Boltzmann equation in r²SCAN+D4, with S's mass set to 79 predicts that alpha-GeS (temperature: 300, mass of: S, mass: 79.0) has a coherence fraction κ<sub>C</sub>/(κ<sub>P</sub> + κ<sub>C</sub>) at 300 K from r2SCAN BTE calculations with one element's mass modified of 2.00 %, a 4-phonon to total scattering rate ratio τ<sub>4ph</sub>⁻¹/τ<sub>tot</sub>⁻¹ for heat-carrying modes with one element's mass rescaled (phonon BTE, r2SCAN, 300 K) of 11.0 %, a phonon MFP at 50% κ<sub>L</sub> accumulation at 300 K from the r2SCAN BTE with the atomic mass of one element modified of 20.4 nm, a κ<sub>L</sub> along a at 300 K (BTE, r2SCAN, one element's mass modified) of 1.51 W/m-K, a κ<sub>L</sub> along b at 300 K (r2SCAN, phonon BTE, modified mass for one element) of 10.12 W/m-K and a r²SCAN Boltzmann transport lattice thermal conductivity κ<sub>lat</sub> along c at 300 K with an artificial mass for one element of 4.00 W/m-K.
r²SCAN+rVV10 predicts that F1 Na5 O16 Si4 Tm4 (space group I-4, #82) has a V/N of 11.5 A^3/atom.
r²SCAN+U gives Cu1 Gd3 O6 (space group R-3, #148) a ΔE<sub>f</sub> of -2.94 eV per atom.
Boltzmann equation in r²SCAN, with Mg's mass set to 65.4 predicts that ordered Mg<sub>0.25</sub>Zn<sub>0.75</sub>Te (space group I-42m, #121) (temperature: 300, mass of: Mg, mass: 65.4) has a coherence fraction κ<sub>C</sub>/(κ<sub>P</sub> + κ<sub>C</sub>) at 300 K from r2SCAN BTE calculations with one element's mass modified of 1.00 %, a 4-phonon to total scattering rate ratio τ<sub>4ph</sub>⁻¹/τ<sub>tot</sub>⁻¹ for heat-carrying modes with one element's mass rescaled (phonon BTE, r2SCAN, 300 K) of 18.0 %, a phonon MFP at 50% κ<sub>L</sub> accumulation at 300 K from the r2SCAN BTE with the atomic mass of one element modified of 299.7 nm, a κ<sub>L</sub> along a at 300 K (BTE, r2SCAN, one element's mass modified) of 11.91 W/m-K, a κ<sub>L</sub> along b at 300 K (r2SCAN, phonon BTE, modified mass for one element) of 11.91 W/m-K and a r²SCAN Boltzmann transport lattice thermal conductivity κ<sub>lat</sub> along c at 300 K with an artificial mass for one element of 11.41 W/m-K.
r²SCAN, from the optical spectrum gives Nd2Ga2Ge (space group Cmcm) a Drude plasma energy ħω_p of 2.72 eV.
r²SCANh gives Ca<sub>3</sub>In<sub>2</sub>Ge<sub>3</sub>O<sub>12</sub> garnet an electronic part of the relative permittivity (ε<sub>el</sub>) of 3.36, a lowest Γ-point optical vibrational wavenumber of 88 1/cm and a maximum phonon frequency ω<sub>max</sub> at Γ (with NAC) of 826 1/cm.
HSE06, with a core hole and no reference predicts that O4 Th1 Ti1 (space group I4<sub>1</sub>/a, #88) (element: O) has a mean O 1s core-level binding energy from HSE06 core-hole calculations of 526.24 eV.
a calculation of effective masses (r²SCAN on HSE06's structure, without spin-orbit coupling) gives Al1 In1 S2 Se1 (space group Cmc2<sub>1</sub>, #36) a splitting between the spin-up and spin-down conduction band minima of 0.00 eV, an energy of the next band above the CBM at the same k-point, relative to the CBM of 0.87 eV, a smallest separation ΔE<sub>min</sub> to the next band for near-edge hole states of 0.12 eV, a smallest principal effective mass of holes of 1.60 mₑ, a largest principal effective mass of holes of 3.18 mₑ and a magnitude of the exchange splitting of the valence band edge of 0.00 eV.
HSE06+D3 predicts that ZnInSbSe (space group R3m) has a theoretical minimum direct energy gap of 0.22 eV, a calculated density of 5.63 g/cc and a formation energy with respect to competing phases of 133 meV atom⁻¹.
DFT-HSE06 predicts that Li3 O4 Sb1 (space group P2/c, #13) has a theoretical minimum direct energy gap of 5.25 eV and a bandgap calculated with spin–orbit coupling (SOC) of 5.15 eV.
r²SCAN+DMFT at 600 K with a fixed double counting, paramagnetic, from the conductivity under 0.5 eV predicts that Mn2 Pr1 Si2 (space group I4/mmm, #139) has an effective plasma frequency ω<sub>p</sub> from the DMFT optical spectral weight below 0.5 eV of 3.02 eV.
DFT-r2SCAN predicts that wurtzite-stannite Cu<sub>2</sub>CdSiS<sub>4</sub> has a bulk modulus K of 80 GPa.
r²SCAN+rVV10 predicts that Ca2Si5N8 (space group Cc) has a ΔE<sub>f</sub> of -1.47 eV per atom.
DFT-r2SCAN gives Ti2B3 (space group Cmcm) a V/N of 9.3 A^3/atom.
strained cells' stresses (r²SCAN+rVV10) predicts that PbLu2Te4 (space group P2/m) has a longitudinal elastic modulus (AMSET input) of 73 GPa.
DFT-r2SCAN gives Li1 Mn3 O6 (space group C2/m, #12) a calculated density of 4.18 g/cc, a formation energy with respect to competing phases of 52 meV atom⁻¹ and an atomisation energy per atom of 4.90 eV per atom.
DFT-r2SCAN predicts that As3 In5 S3 (space group Pmm2, #25) has a calculated density of 4.72 g/cc, a formation energy with respect to competing phases of 43 meV atom⁻¹ and an atomisation energy per atom of 3.20 eV per atom.
phonons at Γ and the response to a field (r²SCAN) predicts that Cu2S (space group P43212) (temperature: 900, bands: hse06, carriers: electrons, doping: 19) has an ε<sub>static</sub> as supplied to AMSET of 14.3 and an effective POP energy of 26 meV.
r²SCAN+rVV10 predicts that Y3AsTe3 (space group P21/m) has a total magnetic moment per atom of 0.00 μB/atom.
DFT-HSE06 gives Y2BeO4 (space group Pnma) a κ<sub>L</sub> along the highest-κ<sub>L</sub> direction (BTE, HSE06, 300 K) of 4.87 W/m-K.
Boltzmann equation in the hybrid HSE06 predicts that orthorhombic-II HfO<sub>2</sub> has a coherence fraction κ<sub>C</sub>/κ<sub>L</sub> at 300 K (HSE06, BTE) of 6.77 %, a lattice thermal conductivity anisotropy ratio κ<sub>max</sub>/κ<sub>min</sub> at 300 K (BTE, HSE06) of 1.43, a HSE06-BTE phonon thermal conductivity at 300 K, minimised over all directions of 5.73 W/m-K, an average frequency-normalised phonon broadening at 300 K at the HSE06 level of 2.3 % and a HSE06 lattice thermal conductivity κ<sub>lat</sub> at 300 K, averaged over x, y and z of 7.09 W/m-K. In experiments on HfO2 (phase not stated), the thermal conductivity is 1.67 W/(m K) (311 K).
r²SCAN+rVV10 gives Pt1 S1 Se1 (space group P3m1, #156) a shear modulus of elasticity of 34 GPa and a Young's modulus of 82 GPa.
r²SCAN+U predicts that Al1 Fe2 O7 Sr2 Y1 (space group Ima2, #46) has a total magnetic moment per atom of 0.00 μB/atom.
r²SCAN+rVV10 predicts that Zr3ZnO (space group Cmcm) has a shear modulus of elasticity of 84 GPa and a Young's modulus of 211 GPa.
Boltzmann equation in r²SCAN+U gives LiV4O10 (space group P1) a coherence fraction κ<sub>C</sub>/κ<sub>L</sub> at 300 K (r2SCAN+U, BTE) of 28.82 % and a r2SCAN+U BTE mode-averaged phonon linewidth normalized by frequency at 300 K of 6.43 %.
DFT (LDA) predicts that HfCrSi (space group Pnma) has a calculated density of 9.96 g/cc, a formation energy with respect to competing phases of 34 meV atom⁻¹ and a density of states at the Fermi level of 0.58 per eV per atom.
DFT-r2SCAN predicts that the (201) surface of SrW2O6 (space group Pnma) has an electron work function of 2.78 eV.
a photodiode's simulation (drift-diffusion, with HSE06's gap and carriers and r²SCAN+rVV10's spectrum) gives Ag2 Ba2 Se5 Th1 (space group C2/m, #12) an efficiency-bandwidth product of 0.00 GHz and a QE at 850 nm of 0.00 %.
QSGW with the vertex predicts that As2 K2 Si1 (space group Ibam, #72) has an E<sub>g</sub> (QSGW with vertex corrections) of 2.30 eV and a minimum vertical gap E<sub>g</sub>,dir at the vertex-corrected QSGW level of 2.72 eV.
DFT-r2SCAN predicts that Ag8 Al1 (space group P-31m, #162) has a calculated density of 9.64 g/cc, a formation energy with respect to competing phases of 20 meV atom⁻¹, an atomisation energy per atom of 2.96 eV per atom and a density of states at the Fermi level of 0.28 per eV per atom.
DFT-r2SCAN predicts that N8 Si5 Sr2 (space group Pmn2<sub>1</sub>, #31) has a theoretical electronic band gap of 3.73 eV. Measurements on it find an optical gap of 4.4 eV (approximate, reflection spectrum).
G0W0@r²SCAN gives O12 Si5 Tl4 (space group C2/c, #15) a theoretical direct–fundamental quasiparticle gap difference (G₀W₀, electron–hole interaction neglected) of 0.00 eV.